Calculated properties

formula, space group, system, measured, method, result
cubic Sn4Cu3BaO12, No. 204, temperature: 300, -, Boltzmann equation in the hybrid HSE06, average phonon broadening relative to mode frequency at 300 K from the BTE with the HSE06 hybrid functional 0.92 %
orthorhombic AlRu3B2, No. 25, spin-orbit: if heavy, -, anisotropic Eliashberg theory in r²SCAN, "anisotropic Migdal–Eliashberg critical temperature T_c (r²SCAN, SOC-corrected where applicable) 0.0 K"
hexagonal PtMgLa, No. 189, -, -, r2SCAN, density ρ 8.43 g/cm^3; formation energy ΔE_cp relative to the most competing phases -33 meV/atom; cohesive energy E_c 4.73 eV per atom; density of states at the Fermi energy 0.79 per eV per atom
wurtzite AlN, P63mc, "temperature: 300, grain: 20", thermal conductivity 170 W/(m K) (packaging ceramic), PBEsol, "κ_L in the highest-conductivity direction (BTE, PBEsol, 300 K) 325.29 W/mK; average lattice thermal conductivity of the isotopically pure crystal at 300 K (BTE, PBEsol) 313.23 W/mK; relative contribution of four-phonon processes to the scattering of heat-carrying modes at 300 K, from the Boltzmann transport equation with the PBEsol functional 2.6 %; Λ_50 (PBEsol phonon BTE, 300 K) 262.4 nm; phonon thermal conductivity in the a direction at 300 K from the BTE with PBEsol force constants 325.29 W/mK; lattice thermal conductivity along the b axis at 300 K from the Boltzmann transport equation with PBEsol 325.29 W/mK"
ZrMoGe, P-62m, -, -, r2SCAN, total magnetic moment per atom 0.26 μB/atom
triclinic GeTe2S8O18F6, No. 2, -, -, HSE06+D3, calculated bandgap 2.15 eV
orthorhombic PdNa2Te2, No. 71, spin-paired calculation, -, r²SCAN+rVV10, formation enthalpy -0.77 eV per atom
orthorhombic NbCsB2O6(010) slab, No. 31, -, -, r2SCAN, surface formation energy 0.38 J/m^2
Sc3S4, Cmmm, (100) surface, -, r2SCAN, surface formation energy 0.63 J/m^2
orthorhombic NiLa2O4, No. 71, -, -, r²SCAN+U, shear modulus μ 63 GPa; elastic modulus (E) 165 GPa
orthorhombic ordered Mg0.5Zn0.5AlSbTe, No. 31, -, -, "G0W0 from r²SCAN, before the exciton", one-shot GW bandgap before subtracting the exciton binding energy 2.37 eV
tetragonal Zn8Ni4Y, No. 139, -, -, r2SCAN, formation enthalpy -0.31 eV per atom